Computed values

HgSb₄S₈ [C2/c] / PBE0 (remark: of the electrons alone, at long wavelengths) / optical refractive index: 2.63 / birefringence magnitude: 0.371
BaY2ZnO5 [Pnma] / HSE06 (remark: of the electrons alone, at long wavelengths) / optical refractive index: 1.99 / birefringence magnitude: 0.0173